First-principles data

Task: estimate the PBEsol ΔSCF on r²SCAN+rVV10 geometries result for a C atom (in CH3Al; bonded to 3 H and Al) of the adsorbed product of the step AlMe2* → AlMe* + Me* (earlier: AlMe3 monomer dissociates at its bond to Me) on bare Ta(110) (coverage 0.81 per nm²) (remark: its lab check passed, but had no case like this; the product may have lower forms; a charge-transfer final state, so the main line may lie higher).
Answer: BE(C 1s) relative to the Fermi edge with single-line experimental calibration 283.57 eV

Task: estimate the r²SCAN ΔSCF on r²SCAN+rVV10 geometries result for a C atom (in a molecule with no bond to the surface; bonded to 4 C; one of 2 alike) of intact adsorbed 2,2,6,6-tetramethyl-3,5-heptanedione (enol) on Si3N4(0001) (β phase, NH2: 6.0 nm⁻², NH: 6.0 nm⁻²) (coverage 0.67 per nm²) (remark: its lab check passed, but had no case like this).
Answer: BE(C 1s) relative to E_vac of the surface prior to adsorption (single-line experimental calibration) 289.94 eV